compound  symmetry  system  theory  result
InGa3N4  Cm  +3% biaxial strain in the (100) plane  GFN1-xTB (tight binding)  ΔE vs. the undeformed cell 13.73 meV atom⁻¹; average of the two in-plane principal stresses (tension taken as positive) 5.036 GPa
PbFCl-type CaHBr  -  +2% biaxial strain in the (001) plane  r2SCAN+D3(BJ)  ΔE vs. the undeformed cell 3.077 meV atom⁻¹; average of the two in-plane principal stresses (tension taken as positive) 1.215 GPa
alpha-Ti  P63/mmc  +1.5% uniaxial strain along [11-20]  GFN1-xTB (tight binding)  ΔE vs. the undeformed cell 2.446 meV atom⁻¹; uniaxial stress (+ tensile, − compressive) 2.375 GPa
ordered InP0.5As0.5  P-4m2  +4.5% shear strain between [001] and [100]  SevenNet-l3i5+D3(BJ) (machine-learned potential)  ΔE vs. the undeformed cell 5.764 meV atom⁻¹; τ_shear 1.526 GPa
In2Ga4Se3S3  -  free-standing 2D crystal, +3% uniaxial strain along a shortest lattice vector  PBEsol  ΔE vs. the undeformed cell 5.160 meV atom⁻¹; uniaxial membrane stress (negative in compression) 1.857 N/m
CdHgSSe  P3m1  +2% biaxial strain in the (0001) plane  Stillinger-Weber (force field)  ΔE vs. the undeformed cell 7.019 meV atom⁻¹; average of the two in-plane principal stresses (tension taken as positive) 2.080 GPa
BaLaGaO4  I4mm  -3% uniaxial strain along [001]  PBE  ΔE vs. the undeformed cell 5.482 meV atom⁻¹; uniaxial stress (+ tensile, − compressive) -4.182 GPa
layered LiCoO2  R-3m  +0.5% uniaxial strain along [0001]  PET-OMAD-S (machine-learned potential)  ΔE vs. the undeformed cell 0.125 meV atom⁻¹; uniaxial stress (+ tensile, − compressive) 1.062 GPa
SnSi2O6  C222  +3% uniaxial strain along [010], other dimensions held  PET-OMat-S (machine-learned potential)  ΔE vs. the undeformed cell 4.250 meV atom⁻¹; uniaxial stress (+ tensile, − compressive) 2.836 GPa
HfTi2VO8  P2  -1% uniaxial strain along [010]  PET-OMat-S (machine-learned potential)  ΔE vs. the undeformed cell 0.551 meV atom⁻¹; uniaxial stress (+ tensile, − compressive) -1.410 GPa
HfVO4  I-4m2  -2% biaxial strain in the (001) plane  PET-OMat-S (machine-learned potential)  ΔE vs. the undeformed cell 8.530 meV atom⁻¹; average of the two in-plane principal stresses (tension taken as positive) -5.061 GPa
ordered WS1.5Se0.5  -  free-standing 2D crystal, +1% uniaxial strain in its plane, at right angles to a shortest lattice vector  GFN1-xTB (tight binding)  ΔE vs. the undeformed cell 1.021 meV atom⁻¹; uniaxial membrane stress (negative in compression) 1.073 N/m
K2NiF4-type Sr2SnO4  I4/mmm  -2% biaxial strain in the (100) plane  rigid-ion Morse (force field)  ΔE vs. the undeformed cell 9.510 meV atom⁻¹; average of the two in-plane principal stresses (tension taken as positive) -5.279 GPa
beta-Si3N4  -  +2.4% uniaxial strain along [0001], other dimensions held  GFN1-xTB (tight binding)  ΔE vs. the undeformed cell 7.381 meV atom⁻¹; uniaxial stress (+ tensile, − compressive) 8.513 GPa
Tl2SnCl6  Fm-3m  -3.6% biaxial strain in the (001) plane  r²SCAN  ΔE vs. the undeformed cell 7.386 meV atom⁻¹; average of the two in-plane principal stresses (tension taken as positive) -1.318 GPa
Fe2CoPd2Ni  Amm2  +3% uniaxial strain along [010], other dimensions held  PET-OMat-S (machine-learned potential)  ΔE vs. the undeformed cell 7.129 meV atom⁻¹; uniaxial stress (+ tensile, − compressive) 5.802 GPa
TiCoSi  Pnma  +2.4% shear strain between [100] and [010]  PET-OMAD-S (machine-learned potential)  ΔE vs. the undeformed cell 2.927 meV atom⁻¹; τ_shear 3.080 GPa
NaMgSb  P4/nmm  -3.6% biaxial strain in the (001) plane, other dimensions held  SevenNet-l3i5 (machine-learned potential)  ΔE vs. the undeformed cell 14.69 meV atom⁻¹; average of the two in-plane principal stresses (tension taken as positive) -2.565 GPa
ordered Ge0.75Si0.25  P3m1  -0.75% biaxial strain in the (0001) plane  PBEsol  ΔE vs. the undeformed cell 1.464 meV atom⁻¹; average of the two in-plane principal stresses (tension taken as positive) -1.437 GPa
SnSi4C5  P3m1  +4.5% uniaxial strain along [11-20], other dimensions held  PET-OMAD-S+D3(BJ) (machine-learned potential)  ΔE vs. the undeformed cell 26.53 meV atom⁻¹; uniaxial stress (+ tensile, − compressive) 16.22 GPa
trigonal Te  P3221  +3.6% uniaxial strain along [0001]  LDA  ΔE vs. the undeformed cell 7.618 meV atom⁻¹; uniaxial stress (+ tensile, − compressive) 2.255 GPa
ordered Hf0.75Zr0.25O2  Pmm2  +1.6% biaxial strain in the (100) plane  PET-MAD-S 1.6 (machine-learned potential)  ΔE vs. the undeformed cell 5.318 meV atom⁻¹; average of the two in-plane principal stresses (tension taken as positive) 4.523 GPa
SrNb2O6  P4/mmm  +0.75% biaxial strain in the (001) plane  PET-OMat-S (machine-learned potential)  ΔE vs. the undeformed cell 1.890 meV atom⁻¹; average of the two in-plane principal stresses (tension taken as positive) 2.743 GPa
YIn2N3  C2/c  -4.5% biaxial strain in the (001) plane  PBEsol  ΔE vs. the undeformed cell 66.94 meV atom⁻¹; average of the two in-plane principal stresses (tension taken as positive) -19.21 GPa
Mg2PdZn  P4/mmm  -3% uniaxial strain along [110]  PET-OMat-S (machine-learned potential)  ΔE vs. the undeformed cell 3.335 meV atom⁻¹; uniaxial stress (+ tensile, − compressive) -1.966 GPa
K2HfF6  C2/c  +2% biaxial strain in the (001) plane  PBEsol  ΔE vs. the undeformed cell 2.297 meV atom⁻¹; average of the two in-plane principal stresses (tension taken as positive) 1.432 GPa
PbSnSTe  Pmm2  -1.5% biaxial strain in the (001) plane  r²SCAN  ΔE vs. the undeformed cell 3.683 meV atom⁻¹; average of the two in-plane principal stresses (tension taken as positive) -1.270 GPa
In5AlAs6  Cm  +3% uniaxial strain along [100], other dimensions held  r²SCAN  ΔE vs. the undeformed cell 8.234 meV atom⁻¹; uniaxial stress (+ tensile, − compressive) 3.127 GPa
ordered Ta3Ge0.5Si0.5  Pm-3  +1% biaxial strain in the (110) plane, other dimensions held  SevenNet-0 (machine-learned potential)  ΔE vs. the undeformed cell 4.497 meV atom⁻¹; average of the two in-plane principal stresses (tension taken as positive) 4.145 GPa
As2Se3  -  free-standing 2D crystal, +1.6% uniaxial strain along a shortest lattice vector  PBEsol  ΔE vs. the undeformed cell 0.405 meV atom⁻¹; uniaxial membrane stress (negative in compression) 0.158 N/m
wurtzite ZnO  P63mc  +1.2% uniaxial strain along [0001]  PBE  ΔE vs. the undeformed cell 0.741 meV atom⁻¹; uniaxial stress (+ tensile, − compressive) 1.739 GPa
ordered Mg0.5Cd0.5F2  Cmmm  +1% biaxial strain in the (001) plane, other dimensions held  PET-MAD-S 1.6 (machine-learned potential)  ΔE vs. the undeformed cell 1.616 meV atom⁻¹; average of the two in-plane principal stresses (tension taken as positive) 1.950 GPa